Computed values

1. amorphous multicomponent oxide with In, Ga and Zn cations in a mole ratio of 1:1:4, O atom (bonded to 1 In, 1 Ga and 1 Zn; 3.21 Å from the defect) at an O vacancy (charge 0; the missing O was bonded to 2 Ga and 1 Zn; nearest metals Ga at 1.4 Å, Ga at 1.6 Å, Zn at 1.7 Å, Ga at 3.1 Å and Ga at 3.5 Å): HSE06 on r2SCAN geometries (remark: such values missed their lab check; a learned potential made the glass) oxygen-17 quadrupolar coupling C_Q 5.37 MHz
2. amorphous In-Zn-O with In:Zn = 1:1, O atom (bonded to 3 In; 2.07 Å from the defect) at interstitial H (charge +1; as a hydroxyl; nearest metals Zn at 2.3 Å, Zn at 2.5 Å, In at 2.7 Å, Zn at 2.7 Å and In at 2.9 Å): HSE06 on r2SCAN geometries (remark: such values missed their lab check; a learned potential made the glass; includes a lasting rearrangement of the glass) oxygen-17 quadrupolar coupling C_Q 5.43 MHz
3. a-InGaZnO₄ (cooling rate 3 K/ps), O atom (bonded to 1 Ga and 2 Zn; 2.69 Å from the defect) at an O vacancy holding two H (charge 0; as two H on metals; the missing O was bonded to 2 In, 1 Ga and 1 Zn; nearest metals Ga at 1.7 Å, Zn at 2.0 Å, In at 2.2 Å, In at 2.6 Å and Zn at 3.3 Å): HSE06 on r2SCAN geometries (remark: such values missed their lab check; a learned potential made the glass) oxygen-17 quadrupolar coupling C_Q 6.10 MHz
4. amorphous multicomponent oxide with In, Ga and Zn cations in a mole ratio of 4:1:1, O atom (neighbours In at 2.06 Å (which has 5 O), In at 2.13 Å (5 O), In at 2.21 Å (5 O), In at 2.45 Å (5 O); 2.4 Å from the defect) at an O vacancy (charge +2; the missing O was bonded to 2 In and 2 Ga; nearest metals Ga at 2.2 Å, In at 2.3 Å, In at 2.5 Å, Ga at 2.8 Å and Zn at 3.3 Å): r2SCAN (remark: such values missed their lab check; a learned potential made the glass; includes a lasting rearrangement of the glass) oxygen-17 quadrupolar coupling C_Q 3.08 MHz, asymmetry parameter η of the electric field gradient tensor 0.64
5. amorphous multicomponent oxide with In, Ga and Zn cations in a mole ratio of 10:1:1, O atom (bonded to 3 In; 3.10 Å from the defect) at interstitial H (charge +1; as a hydroxyl; nearest metals In at 2.5 Å, In at 2.6 Å, Zn at 2.8 Å, In at 3.1 Å and Ga at 3.3 Å): LAK on r2SCAN geometries (remark: such values missed their lab check; a learned potential made the glass) oxygen-17 quadrupolar coupling C_Q 2.09 MHz
6. amorphous multicomponent oxide with In, Ga and Zn cations in a mole ratio of 2:3:1, O atom (bonded to 1 In and 2 Ga; 2.68 Å from the defect) at an O vacancy holding one H (charge -1; as H on metal; the missing O was bonded to 1 In and 2 Ga; nearest metals Ga at 1.6 Å, Ga at 2.2 Å, In at 2.5 Å, Ga at 2.7 Å and Ga at 3.5 Å): LAK on r2SCAN geometries (remark: such values missed their lab check; a learned potential made the glass; it may ionize in a larger cell; metals trap two of the electrons, and in HSE06 such forms are almost never as stable as charge +1) oxygen-17 quadrupolar coupling C_Q 5.40 MHz
7. amorphous multicomponent oxide with In, Ga and Zn cations in a mole ratio of 2:1:1, O atom (bonded to 3 In and 1 Ga; 3.43 Å from the defect) at interstitial H (charge +1; as a hydroxyl; nearest metals In at 2.5 Å, Ga at 2.7 Å, In at 2.7 Å, In at 2.8 Å and In at 3.1 Å): HSE06 on r2SCAN geometries (remark: such values missed their lab check; a learned potential made the glass) oxygen-17 quadrupolar coupling C_Q -2.83 MHz
8. amorphous multicomponent oxide with In, Ga and Zn cations in a mole ratio of 1:3:6, O atom (bonded to 1 Ga and 3 Zn; 3.05 Å from the defect) at interstitial H (charge -1; as H on metal; nearest metals Ga at 1.6 Å, In at 2.4 Å, Zn at 2.9 Å, Ga at 2.9 Å and Ga at 3.0 Å): r2SCAN (remark: such values missed their lab check; a learned potential made the glass; usually not the lowest form at this charge) oxygen-17 quadrupolar coupling C_Q -2.32 MHz, asymmetry parameter η of the electric field gradient tensor 0.80